Compound, Space group, Case, Functional, Remark, Result
bare Cu(111) surface, -, "surface Cu atom (bonded to 9 Cu, and to Al of the adsorbate; level with the adsorbate-free surface's top heavy atom; one of 3 alike) beside intact adsorbed AlCl, adsorbed at an areal density of 1.14/nm²", r2SCAN on r2SCAN+rVV10 geometries, -, ground-state Bader charge of Cu -0.33 e; Bader charge of Cu with the core hole (hole charge included) 0.20 e
"ZrO2 (polar orthorhombic, No. 29) doped with Gd and Ta on 12.5% and 12.5% of the cation sites respectively", -, "zero pressure, one Zr24Gd4Ta4O64 SQS", r²SCAN, not checked against measurements; 4f levels left out, theoretical electronic band gap (counting any defect levels) 4.10 eV
m-HfO2, -, "nearest-neighbor Si_Hf–V_O pair, charge +1, spin 1/2, on the O site with 3 Hf at a mean 2.08 Å, about C1 symmetry, nucleus: O with 1 Si at 1.72 Å and 3 Hf at 2.23 to 2.58 Å, 3.86 Å from the atom with the most spin", HSE06, this charge is never the stable one, oxygen-17 hyperfine interaction tensor eigenvalue closest to zero -16.3 MHz; ¹⁷O HFC principal value A_ii (second largest in magnitude) -16.8 MHz; ¹⁷O HFC principal value A_ii (greatest in magnitude) -29.4 MHz; core-polarisation term of the isotropic ¹⁷O HFCC 2.71 MHz
"free-standing TiO2(001) thin film (rutile, P42/mnm, 10 cation layers)", -, "ε_xx = ε_yy = +2%, clean slab", r2SCAN on r2SCAN+rVV10 geometries, not checked against measurements; these methods wrongly put other TiO2 phases below rutile, energy relative to the bulk rutile (P42/mnm) phase without strain 405.7 meV per cation; energy of the equally strained crystal that it was cut from relative to the bulk rutile (P42/mnm) phase without strain 20.9 meV per cation
a shorted capacitor of polar (Pca21) HfO2 (001) between Ni-ended NiSi2(001) electrodes, -, "8 cation planes thick, fluorite-type NiSi2 strained to fit the film, abrupt single-domain model, polarization counted from cubic fluorite", RPBE on r2SCAN+rVV10 geometries, not checked against measurements; the electrode is strained by up to 6.7%, electric field in the film perpendicular to the interfaces (positive in the polarisation direction) 0.8 MV/cm
reaction Al(CH3CH(CH2)CH3)2(acac)* → Al(CH3CH(CH2)CH3)(acac)* + CH3CH(CH2)CH3* on Al-terminated θ-CuAl2(001), -, acac: acetylacetonate, harmonic transition-state theory on rev-vdW-DF2, this method missed its lab check on barriers; the saddle has no imaginary mode on a rigid slab, log10 k_fwd (s⁻¹) at 200 °C 6.1; log10 k_fwd (s⁻¹) at 300 °C 7.3; log10 k_fwd (s⁻¹) at 400 °C 8.2; log10 of the backward rate constant in site⁻¹ s⁻¹ at 300 °C and unit coverages 3.4; common logarithm of the reaction probability per molecule striking the surface from the gas at 300 °C 0.0
alpha-Al2O3, No. 167, "nearest-neighbor N_O–N_O pair, charge 0, atom: N with 1 N at 1.72 Å and 3 Al at 1.82 to 1.96 Å, part of the defect", PBEsol ΔSCF on r2SCAN geometries, such values missed their lab check, N 1s core-level binding energy shift relative to substitutional N on the O site in charge state -1 2.65 eV
InGaZnO4 in the amorphous state, -, "O atom (of a hydroxyl; neighbours Ga at 1.88 Å (which has 4 O), Ga at 2.06 Å (6 O), In at 2.57 Å (6 O); H at 1.015 Å; 1.01 Å from the defect) at interstitial H (charge -1; as a hydroxyl; nearest metals Ga at 2.4 Å, Ga at 2.5 Å, Ga at 2.7 Å, In at 2.8 Å and Ga at 2.9 Å)", r2SCAN ΔSCF, "a learned potential made the glass; it may ionize in a larger cell; metals trap two of the electrons, and in HSE06 such forms are almost never as stable as charge +1; without the cell's charged background, about 0.2 eV higher per unit of positive charge", O 1s core-level binding energy shift relative to the O average in the defect-free film 1.34 eV
OH adsorbed on the α-quartz SiO2 (0001) surface (9.7 geminal silanols nm⁻²), -, molecularly adsorbed at 0.70 per nm², r2SCAN+rVV10, this method missed its lab check, "energy of adsorption, negative when adsorption is favorable -0.41 eV"
Ir, No. 225, "free-standing 1.11 nm thick (111) film, slab of 5 atomic layers, ordered O adlayer (7.8 atoms/nm²) on the top surface, 300 K, transport along [1-21]", PBEsol + non-self-consistent spin-orbit coupling on rescaled r2SCAN geometries, not checked against measurements, "ballistic conductance normalised to width 19.9 G₀/nm; G_ballistic/A 1.39 ×10¹⁵ S/m²; per-area ballistic conductance ratio (G/A)/(G/A)_bulk 0.724; conductivity ratio σ/σ_bulk assuming equal, constant relaxation times 0.486; G_bal/G_bal,clean along the same crystal direction 0.810"
Si3N4/GaN (polar faces), -, N atom (bonded to 2 Si at 1.75 to 1.78 Å and 1 Ga at 1.98 Å; 2.7 Å from the defect's centre; 1.3 Å into the amorphous Si3N4 from the interface at the Ga face (0001) of GaN) at an N vacancy (charge -1; 1.5 Å into the amorphous Si3N4 from the interface at the Ga face (0001) of GaN) in a stack, HSE06 ΔSCF, atoms' shifts narrowly missed their lab check; one small model of the interface; a bond of the stack has broken; includes this model's interface dipole, N 1s CLS vs. the mean BE in the defect-free GaN interior -0.75 eV
monoclinic (P21/c) HfO2 with Be on 6.25% of the cation sites and compensating vacancies on 3.12% of the O sites, -, "stress-free, one quasi-random Hf30Be2O62 cell", HSE06 on r2SCAN+rVV10 geometries, not checked against measurements, "ΔE_HOMO relative to the polar Pca2_1 phase, aligned at the anions 0.05 eV; CBM relative to the polar Pca21 phase's CBM, anion-aligned -0.21 eV"
Ti(HCl)(NH)Cl2 on N/Ti-terminated TiN(100), -, -, rev-vdW-DF2, "this method missed its lab check; some starts fell apart, so it may be short-lived", "ΔE_form (ref. Ti(s), HCl(g), NH3(g), H2(g)) -5.57 eV"
amorphous 3:1:2 indium-gallium-zinc oxide, -, "O atom (bonded to 2 In and 2 Zn at 2.01 to 2.31 Å), sample 6, generated by quenching, no defect introduced", LAK on r2SCAN geometries, such values missed their lab check; a learned potential made the glass, ¹⁷O quadrupolar coupling constant C_Q -2.46 MHz
clean ruthenium (0001) surface, -, "ordered monolayer of the alcohol C12H26O (R-OH → RO* + ½ H2, R = dodecyl), grafting density 4.54 molecules/nm², 2 per simulation cell", BEEF-vdW on rev-vdW-DF2 geometries, not checked against measurements, "ΔE_rxn per molecule (vs uncoated surface + gas, negative if favourable) -1.13 eV; substrate workfunction (WF) before SAM deposition 5.23 eV"
TlLi2, No. 63, "r2SCAN cell and atomic positions, with b > c > a", r2SCAN + spin-orbit coupling + Boltzmann transport with a constant mean free path, the same calculation in r2SCAN missed its lab check, "ordinary Hall coefficient R_0 at 295 K in a weak field parallel to a (negative for electron-like carriers) -0.536 ×10⁻¹⁰ m³/C; ordinary low-field Hall coefficient R_H for B ∥ b at 295 K (negative for electrons) 1.14 ×10⁻¹⁰ m³/C; ordinary weak-field Hall coefficient at 295 K with the field along the c axis (negative for electron-like carriers) 2.31 ×10⁻¹⁰ m³/C; ordinary Hall coefficient R_0 in the weak-field limit at 295 K, averaged over directions (negative for electron-like carriers) 0.970 ×10⁻¹⁰ m³/C"
gas-phase reaction BMe2(NiPr2) → BMe2(NHiPr) + propene, -, -, transition-state theory on r2SCAN-D4//PBE0-D3(BJ), not checked against measurements, log10 k∞ (s⁻¹) at 200 °C -20.1; log10 k∞ (s⁻¹) at 300 °C -14.1; log10 k∞ (s⁻¹) at 400 °C -9.8
cleavage of the Si–O bond by aqueous OH⁻ in the SiF3-OSi(OSiH3)3 cluster model of SiO2, -, "3 additional explicit H₂O, etchant at 1 mol L⁻¹, associative reaction path", r2SCAN-D4/SMD//B3LYP-D4, this method missed its lab check, activation free energy at 25 °C (largest rise from the reactants or any earlier minimum) 56.6 kJ mol⁻¹; log10 of the Eyring rate constant per bond (s⁻¹) at 25 °C and 1 M etchant 2.9
"As-substituted 4H-SiC (P63mc, 2.78% of C atoms replaced, dopant density 1.3×10²¹ cm⁻³)", -, "periodic array of neutral dopants, site beside 4 Si (hexagonal), at the undoped r2SCAN lattice, site symmetry 3m", r²SCAN, "not checked against measurements; another form is close in energy, and other methods may prefer it", relative c-axis expansion expected on cell optimization 0.731 %; lattice strain perpendicular to the c axis upon cell relaxation 0.690 %; linear lattice strain per unit dopant concentration 5.24 Å^3; theoretical ΔE_g from dopant-induced strain only -0.001 eV
SiH3F* dissociation to SiH2F* + H* at the (321) surface of molybdenum, -, -, harmonic transition-state theory on RPBE//rev-vdW-DF2, it probably has a faster way to split, log10 k_fwd (s⁻¹) at 200 °C 12.8; log10 k_fwd (s⁻¹) at 300 °C 12.8; log10 k_fwd (s⁻¹) at 400 °C 12.8; log10 of the backward rate constant in site⁻¹ s⁻¹ at 300 °C and unit coverages 3.8; common logarithm of the reaction probability per molecule striking the surface from the gas at 300 °C 0.0
"4H-SiC(0001), otherwise H-terminated", -, "reaction SiH4(g) → SiH3* + H* (dissociative adsorption) at two neighbouring top atoms (bare Si and bare Si), 0.98 nm² supercell", ωB97M-V//r2SCAN+rVV10, not checked against measurements; its electronic state is in doubt, ΔE_rxn from the separated reactants to the product -3.46 eV
amorphous In-Ga-Zn oxide (In:Ga:Zn = 1:1:4), -, "Zn atom (bonded to 4 O at 1.96 to 2.07 Å), defect-free, quenched sample 3", r²SCAN, such values missed their lab check; a learned potential made the glass, ⁶⁷Zn NMR quadrupolar coupling parameter C_Q 13.4 MHz; EFG tensor asymmetry 0.66
gas-phase ligand-exchange reaction TiF4 + Si2H6 → TiHF3 + SiH3SiH2F, -, -, PBE0-D3(BJ)//ωB97X-D3(BJ), not checked against measurements, ΔH_r(T = 298 K) 85.7 kJ mol⁻¹
gas-phase dissociative ionization e⁻ + ZrCp(NH2)3 → Zr(NH2)3⁺ + Cp + 2 e⁻, -, -, ωB97M-V//ωB97X-D3(BJ), not checked against measurements, reaction threshold energy from thermochemistry at 0 K 9.86 eV
"one Au atom on free-standing monolayer 1H-WSe2 with two Se vacancies, one in each face and as close as they can be", -, where it lands, r2SCAN+rVV10, -, net atomic charge of Au from Bader analysis -0.25 e; Hirshfeld magnetic moment of Au 0.04 Bohr magnetons; total magnetization 1 Bohr magnetons; r_min(Au–W) 2.70 angstrom
stepped Rh(211) with one Rh atom at a depth of 0.7 Å replaced by Ge, -, -, RPBE on rescaled rev-vdW-DF2 geometries, the same calculation in rev-vdW-DF2 missed its lab check on pure metals, substitution energy of Ge for Rh relative to bulk Ge and bulk Rh -1.67 eV; energy of segregation from the corresponding site 4.5 Å deep to this site (negative if favorable) -1.12 eV
the gas-phase silylation WH2Cp2 + SiH4 → WH2(SiH3)Cp + CpH, -, -, ωB97X-D3(BJ), -, length of the new hydrogen–carbon bond in the second reaction product 1.11 angstrom; second-product Mayer bond order for the newly created H–C bond 0.92
beta-Si3N4, -, "Cr_Si, charge state -2, S = 2, approximately Cs symmetry", HSE06, -, total spin population on the Cr atoms 3.50 electrons; total spin population on the N atoms 0.33 electrons; total spin population on the Si atoms 0.17 electrons
c-In2O3, -, "Cu_In, charge -1, spin 1/2, on the In site with 6 O at a mean 2.19 Å, about C2 symmetry, nucleus: In with 6 O at 2.11 to 2.22 Å, 3.4 Å from the atom with the most spin, mean of 2 alike", HSE06, -, e²Qq/h of ¹¹⁵In 147 MHz; asymmetry parameter of the electric-field-gradient (EFG) tensor 0.44; Voronoi spin population of the atom 0.000 electrons
interstitial oxygen in amorphous indium zinc oxide (In:Zn = 1:2), -, "charge -2, as an oxide ion, with O bonded to Zn at 2.00 Å, Zn at 2.00 Å, Zn at 2.07 Å, Zn at 2.08 Å", r²SCAN, a learned potential made the glass, highest harmonic wavenumber of the defect with the host atoms frozen 510 cm-1; AIM charge q(O) of that atom -1.25 e
gaseous Ga(allyl)Me2, -, name: (allyl)dimethylgallium, PBE0-D3(BJ)//ωB97X-D3(BJ), not checked against measurements, vertical ionization potential 8.25 eV; adiabatic ionisation potential (AIP) 7.41 eV; adiabatic electron affinity 0.15 eV; anion vertical detachment energy 0.87 eV
SiBr4 adsorbed on Si-terminated hexagonal MoSi2(10-11), -, -, detailed balance with unit sticking on rev-vdW-DF2, this method missed its lab check on binding energies, log10 of the desorption rate constant in s⁻¹ at 200 °C 11.6; log10 of the desorption rate constant in s⁻¹ at 300 °C 12.4; log10 of the desorption rate constant in s⁻¹ at 400 °C 12.9